Calculated properties

We ran DFT-HSE06 on a Ga-on-Si substitution adjacent to interstitial K in α-quartz silica (most stable configuration of each charge state) (remark: the supercell may bias an open shell's anisotropy; depends on the cell's size; not checked against measurements) and found that its slope of the formation energy with tensile biaxial strain in the (001) plane (charge +1, Fermi level at the valence band top) is -179 meV/%, its slope of the formation energy with tensile strain under uniaxial stress along [100] (charge +1, Fermi level at the valence band top, minimum over orientations) is -118 meV/% and its slope of the formation energy with tensile strain under uniaxial stress along [100] (charge +1, Fermi level at the valence band top, maximum over orientations) is -32 meV/%.
When Li on Ga's site next to Zn on Ga's site in β-Ga2O3 (space group C2/m) (in its lowest form at each charge) is calculated with DD-r²SCAN (remark: the supercell may bias an open shell's anisotropy; not checked against measurements), the slope of the formation energy with tensile biaxial strain in the (001) plane (charge 0) is -248 meV/% and the slope of the formation energy with tensile strain under uniaxial stress along [100] (charge 0) is -163 meV/%.